First-principles data

crystal & space group & system & functional & remark & thermopower at 300 K for a doping level of 1e+18 cm⁻³ [μV K⁻¹] & thermopower at 300 K for a doping level of 1e+19 cm⁻³ [μV K⁻¹] & thermopower at 300 K for a doping level of 1e+20 cm⁻³ [μV K⁻¹] & thermopower at 300 K for a doping level of 1e+21 cm⁻³ [μV K⁻¹] \\
\hline
Bi(BF4)3 & P63/m & holes & r2SCAN + spin-orbit coupling & The holes are so heavy that they may hop rather than move in bands, which the calculation assumes & 781 & 583 & 384 & 178 \\
Bi3Mg2Sb3O14 & R-3m & holes & r2SCAN + spin-orbit coupling & - & 732 & 534 & 336 & 141 \\
Ba2SrB2S6 & C2/m & electrons & r2SCAN + spin-orbit coupling & - & -477 & -283 & -125 & -63 \\
Zn2TiO4 & P4322 & electrons & HSE06 + spin-orbit coupling & - & -562 & -365 & -180 & -56 \\
Mg2TiO4 & P4122 & holes & HSE06 + spin-orbit coupling & - & 768 & 570 & 372 & 178 \\
Sr(BF4)2 & P-3m1 & electrons & HSE06 + spin-orbit coupling & - & -446 & -253 & -92 & -22 \\
BiSnBS4 & P21 & holes & r2SCAN + spin-orbit coupling & - & 574 & 376 & 183 & 37 \\
BaGe2S5 & Fd-3m & electrons & HSE06 + spin-orbit coupling & - & -609 & -411 & -215 & -47 \\